We ran r²SCAN on RbNaRu2O8 in P2/c and found that its V/N is 16.5 A^3/atom.
When Mg₈IrPd₂ in Immm is calculated with r²SCAN, the V/N is 18.0 A^3/atom.
We ran r²SCAN on Y₂MnO₂Se₂ in P4̄m2 and found that its V/N is 19.0 A^3/atom.
When ZnSeO4 in Pnma is calculated with r²SCAN, the V/N is 12.5 A^3/atom.
When Ni₆Zn₅Ge in Immm is calculated with r²SCAN, the V/N is 11.7 A^3/atom.
When HgGeI2 in R3m is calculated with r2SCAN+rVV10, the V/N is 35.8 A^3/atom.
When Ta₇P₄ in C2/m is calculated with r²SCAN, the V/N is 15.5 A^3/atom.
We ran r2SCAN+rVV10 on Cs2OsO5 in Fmm2 and found that its V/N is 23.0 A^3/atom.
We ran r²SCAN on RbBa₂Os₃O₁₂ in R3̄m and found that its V/N is 14.4 A^3/atom.
We ran r²SCAN on KBS₃ in P2₁/c and found that its V/N is 22.6 A^3/atom.
When NaAg₃HfSe₄ in P4̄3m is calculated with r2SCAN+rVV10, the V/N is 27.2 A^3/atom.
When Ba4AsSeBr2 in P2/m is calculated with r2SCAN+rVV10, the V/N is 36.5 A^3/atom.